Calculated properties

compound	space group	functional	result
Hf5ZrFe6	Cmmm	r²SCAN	electronic density of states N(E$_{F}$) with SO coupling 0.34 per eV per atom; E$_{coh}$ with spin-orbit coupling 5.40 eV per atom
tetragonal La$_{2}$Rh$_{5}$C$_{3}$	P4/mbm, No. 127	r²SCAN	stiffness matrix element C$_{11}$ 317 GPa; stiffness matrix element C$_{12}$ 158 GPa; stiffness matrix element C$_{13}$ 95.0 GPa; stiffness matrix element C$_{33}$ 227 GPa; stiffness matrix element C$_{44}$ 39.6 GPa; stiffness matrix element C$_{66}$ 70.6 GPa